DFT results

The reaction Zr* + 4 F* + 4 HCOOH(g) → Zr vacancy + Zr(HCOO)4(g) + 4 HF(g) at a top Zr atom (originally bonded to 6 F) on β-ZrF4 (100) facet (1.54 nm² cell) was studied in HSE06-D3(BJ)//r²SCAN+rVV10 (remark: r2SCAN+rVV10 missed its lab check on which materials etch), where its overall reaction energy per atom removed equals 3.99 eV.

Within r²SCAN+rVV10, Cl2 adsorbed on Si(100)-(2×1) with one NH2 and one H per dimer, all NH2 on the same side of the row (coverage 0.85 per nm², intact) (remark: at best metastable, as a reacted form is lower in r2SCAN+rVV10) is found to have a net QTAIM charge of the adsorbate of -0.30 e and a ΔE_vac on adsorption of 0.80 eV.

Within HSE06-D3(BJ)//r²SCAN+rVV10, (cyclopentadienyl)tris(dimethylamido)hafnium adsorbed on a full inhibitor layer of butylamine (bound by BuNH2 + OH* → C4H10N* + H2O; 4.2 per nm²) on amorphous HfO2 surface with an OH density of 6.7 nm⁻² (1.19 nm² cell) (remark: not checked against measurements; one patch of a glass that a learned potential made) is found to have a molecular E_ads, negative for exothermic adsorption of -0.84 eV.

The Cu_Ti defect in hexagonal close-packed titanium was studied in DFT-r2SCAN (remark: the same calculation in PBEsol missed its lab check), where its relaxation volume ΔV_rel equals -6.5 Å³, its slope of the defect formation energy versus biaxial strain in the (001) plane (tensile positive) equals 64 meV/% and its ∂E_form/∂ε for [100] uniaxial loading with free lateral relaxation, tensile strain positive equals 20 meV/%.

Within HSE06-D3(BJ)//r²SCAN+rVV10, the reaction Sn* + 4 F* + Si(CH3)3(OCH3)(g) → Sn vacancy + SnF3(OCH3)(g) + SiF(CH3)3(g) at a top Sn atom (originally bonded to 6 F) on (001)-oriented SnF4 surface (1.65 nm² cell) (remark: r2SCAN+rVV10 missed its lab check on which materials etch) is found to have an overall reaction energy per atom removed of 3.73 eV.

the lithium–iron neutral-atom pair in isolation (lowest electronic state found, head-on collision, by centre-of-mass energy) was studied in scalar-relativistic CCSD(T) (remark: not checked against measurements), where its closest-approach distance at 1 eV equals 1.616 Å, its closest-approach distance at 3 eV equals 1.374 Å, its closest-approach distance at 10 eV equals 1.078 Å, its closest-approach distance at 30 eV equals 0.843 Å, its closest-approach distance at 100 eV equals 0.611 Å and its closest-approach distance at 300 eV equals 0.4164 Å.

gaseous Hf(MeCp)Me (name: methyl(methylcyclopentadienyl)hafnium) was studied in ωB97X-D3(BJ), where its Hf partial atomic charge (Hirshfeld) equals 0.37 e, its Hirshfeld charge on the MeCp ligand equals -0.10 e and its Hirshfeld charge on the CH₃ ligand equals -0.27 e.

Within LAK on r²SCAN geometries, an O vacancy holding one H (charge 0; as H on metal; the missing O was bonded to 2 In and 1 Zn; nearest metals In at 1.9 Å, In at 2.3 Å, Zn at 2.4 Å, In at 3.2 Å and Zn at 3.3 Å) in InGaZnO4 (amorphous, low density, 5.53 g/cm³) (remark: not checked against measurements; a learned potential made the glass; this form is never the stable one in HSE06) is found to have a standard deviation of the complete electron paramagnetic resonance line shape from hyperfine coupling to indium, gallium and hydrogen nuclei of 496.3 mT, a square root of the second central moment of the full EPR spectrum due to In, Ga and H hyperfine interactions without the nucleus contributing most of 27.1 mT and a spin PR (fraction of the ~170-atom supercell) of 0.029.

the reaction Ru(CH2C(CH)CH2)(CO)3* → Ru(CO)3* + CH2C(CH)CH2* on Ru(10-15) was studied in rev-vdW-DF2 (remark: this method missed its lab check; the barrier may be too low, as DFT didn't follow the whole path), where its activation energy from the adsorbed reactant equals 0.42 eV.

The W_i defect in B-ditantalum pentoxide (C2/c, no. 15) was studied in r²SCAN with HSE06 band edges (remark: a lower state may be missing; spin-orbit coupling matters here, and is left out; less sure for a partly filled d or f shell; an unsure finite-size correction; the host's gap is unsure), where its transition level (5+/6+) above Ev equals 2.59 eV, its transition level (5+/6+) below Ec equals 2.15 eV, its transition level (4+/5+) above Ev equals 2.86 eV, its transition level (4+/5+) below Ec equals 1.88 eV, its transition level (2+/4+) above Ev equals 3.12 eV and its transition level (2+/4+) below Ec equals 1.62 eV.

Within r²SCAN+rVV10, acetic acid adsorbed on non-crystalline Si3N4 with 4.3 surface NH2 and 4.3 surface NH per square nanometer (1.16 nm² cell) (remark: not checked against measurements; one patch of a glass that a learned potential made; the slab has a lower form) is found to have a molecular E_ads, negative for exothermic adsorption of -1.02 eV.

Within scalar-relativistic r²SCAN, the zirconium–thallium neutral-atom pair in isolation (lowest electronic state found, classical scattering by the repulsive part of the potential, by centre-of-mass energy) (remark: not checked against measurements) is found to have a transport cross section at 100 eV of 5.62 Å², a transport cross section at 300 eV of 3.57 Å², a transport cross section at 1000 eV of 2.05 Å² and a transport cross section at 3000 eV of 1.13 Å².

Within DFT-PBEsol, the band of the rock of CH3 bonded to C (mixed with the C-C stretch of CH2 bonded to C and Si; the lower in wavenumber of 2 such; one mode per cell) at the reacting site after the step O-H* + Si(nPr)Cl3 → O-Si(nPr)Cl2* + HCl on a-SiO2 (4.1 OH/nm²) (1.5 nm² cell) (remark: not checked against measurements; one small patch, and a learned potential made the glass; the product may have lower forms) is found to have an integrated IR absorption intensity per cell, polarised along the surface normal of 0.4 km/mol.

Within ωB97X-D3(BJ), the gas-phase reaction Ru(C2H5)Cp(CO)2 + cyclo[OSiH2OSiH2OSiH2] → Ru(OSiH2OSiH2OSiH2CH2CH3)Cp(CO)2 (second reactant: a molecular model of a siloxane ring of three Si; surface modeled: silica) is found to have a product Ru-C distance for the bond that was broken of 4.50 Å, a MBO(Ru···C) for the cleaved bond in the product of 0.00, a Ru–O internuclear separation for the product's new bond of 2.06 Å, a Mayer's bond order for the new ruthenium-oxygen bond in the reaction product of 0.60, a Si–C internuclear separation for the product's new bond of 1.86 Å and a Mayer's bond order for the new silicon-carbon bond in the reaction product of 1.09.

the reaction MoHCp(CO)* → MoCp(CO)* + H* on Mo(110) was studied in RPBE//rev-vdW-DF2 (remark: the top lies below the separated reactants or products), where its activation energy from the adsorbed reactant equals 0.39 eV.

Ni (nickel) (Fm-3m, no. 225) (in shear on (111) along [11-2], other stresses relaxed) was studied in DFT-PBEsol, where its G (small strain) equals 84 GPa.

Within RPBE//rev-vdW-DF2, Si-terminated IrSi(011) bearing a CH adlayer (axes b < a < c) (1.57 nm² cell) (remark: not checked against measurements; the surface itself rearranges; lies above a mixture of thinner and denser layers in rev-vdW-DF2) is found to have a mean formation energy per adsorbate at 2.5 per nm², against CH4(g) and H2(g) of 2.12 eV and a mean formation energy per adsorbate at 5.1 per nm², against CH4(g) and H2(g) of 2.14 eV.

Within unimolecular rate theory on CCSD(T)//PBE0-D3(BJ), gaseous WO2Br (10 Pa in 100 Pa of N2) (remark: the same calculation in ωB97M-V missed its lab check on main-group rates) is found to have a log10 of an upper bound on the summed rates of all one-step unimolecular decomposition channels in s⁻¹ at 100 °C of -40.7, a log10 of an upper bound on the summed rates of all one-step unimolecular decomposition channels in s⁻¹ at 200 °C of -29.5, a log10 of an upper bound on the summed rates of all one-step unimolecular decomposition channels in s⁻¹ at 300 °C of -22.2 and a log10 of an upper bound on the summed rates of all one-step unimolecular decomposition channels in s⁻¹ at 400 °C of -17.2.

Within DFT-r2SCAN, Li on In's site in bixbyite In2O3 (Ia-3) (on the In site with 6 O neighbours at a mean 2.19 Å, net spin 1 μB at charge -1 and 0 μB at charge -2) (remark: one charge is never the lowest (negative U); such barriers missed their lab check, and real ones can be far lower) is found to have a classical e⁻ capture barrier (CCD curve crossing, q_initial = -1) of 0.00 eV.

SrGaGe (P63/mmc) (r2SCAN structure) was studied in PBEsol + Boltzmann transport with a constant relaxation time (remark: the same calculation in r2SCAN missed its lab check on Hall coefficients for a constant mean free path; the mean Hall coefficient's sign depends on the scattering that is assumed), where its 295 K ordinary Hall coeff. (low field, B along a, − for electrons, + for holes) equals -2.00 ×10⁻¹⁰ m³/C, its ordinary Hall coefficient R0 in the low-field limit (T = 295 K, H ∥ c, negative for electrons) equals -13.5 ×10⁻¹⁰ m³/C and its orientationally averaged weak-field ordinary Hall coefficient at 295 K equals -5.84 ×10⁻¹⁰ m³/C.

Cl hopping between interstitial positions in anatase titanium(IV) oxide (I4_1/amd, no. 141) (path: the lowest for long-range travel within one plane, charge -1) was studied in DFT-HSE06 (remark: a rival form or path lies close; not checked against measurements), where its lowest principal component of the activation elastic dipole tensor, transition state minus the orientation average of the ground state (positive if the crystal expands) equals -11.3 eV, its intermediate principal component of the activation elastic dipole, saddle point minus orientation-averaged ground state (positive if it expands the crystal) equals -5.3 eV and its max. principal value of the migration dipole tensor, transition state minus orientational average of the ground state (> 0 for expansion) equals 3.6 eV.

Within r²SCAN + a Boltzmann size-effect model, CaNi2P2 (I4/mmm, no. 139) ((001) top surface, current in that plane and perpendicular to [100], single crystal with fully diffuse surfaces) (remark: not checked against measurements; its bulk resistivity comes from a calculation that missed its lab check) is found to have a thin-film resistivity at 295 K and 5 nm thickness of 33.1 uOhm cm, a thin-film resistivity at 295 K and 10 nm thickness of 26.5 uOhm cm and a thin-film resistivity at 295 K and 20 nm thickness of 22.4 uOhm cm.

Within ωB97M-V//ωB97X-D3(BJ), gaseous Ti(NH2)2(NMe2)⁻ (singlet, anion of: diamido(dimethylamido)titanium) (remark: a ground state's spin is unsure; spin-contaminated; the ion is at best metastable) is found to have an E(triplet) − E(singlet) of 0.01 eV.

CF2 on NH-terminated θ-TaN(0001), a complete NH layer occupying the next N sites (coverage 1.12 per nm², reacted: CHF2 (with H from the surface, on N)) was studied in rev-vdW-DF2 (remark: not checked against measurements; an idealized termination; other products may be lower), where its reaction energy for chemisorption from the gas, with reaction at the surface (negative = exothermic) equals -3.14 eV.